- trigonal Mg₄O₉Ta₂ (space group P3): LDA (remark: doubtful: it includes the strain energy of another functional's geometry) total energy with respect to the P-3c1 configuration with 50% unlike-atom pairs 297.9 meV/atom